Computed values

| crystal | system | functional | remark | root-mean-square width of the entire electron spin resonance spectrum arising from indium, gallium and hydrogen hyperfine interactions [mT] | residual In, Ga and H hyperfine-induced ESR width without the dominant nucleus (SD of the full spectrum about its centre) [mT] | fractional spin participation ratio in a supercell of approximately 170 atoms |
|---|---|---|---|---|---|---|
| amorphous InGaZnO4 (cooled at 270 K/ps) | O vacancy holding one H (charge 0; as H on metal; the missing O was bonded to 2 In and 2 Zn; nearest metals Zn at 1.9 Å, In at 2.0 Å, In at 2.5 Å, Zn at 2.8 Å and In at 3.5 Å) | HSE06 on r2SCAN geometries | not checked against measurements; a learned potential made the glass; this form is never the stable one in HSE06 | 482.4 | 31.5 | 0.033 |